First-principles data

L12 Mn3Sb [Pm-3m]; DFT-r2SCAN; Mn 3d partial density of states at the Fermi level per eV per Mn atom 0.79; Sb 5s partial density of states at the Fermi level per eV per Sb atom 0.018; Sb 5p partial density of states at the Fermi level per eV per Sb atom 0.14